Computed values

Crystal; Space group; Functional; Gain of a spin spiral over the lowest collinear order [meV per magnetic atom]; Share of a twist's cost that competing couplings take away [%]; Angle from collinear of the spiral's nearest spins that turn [°]; Twist of the spin spiral [° per nm]
Fe3Ir2; C2/m, No. 12; r²SCAN; 0.0; 25; 0.00; 0
NiVF6; R-3, No. 148; r²SCAN+U; 0.0; 90; 0.00; 0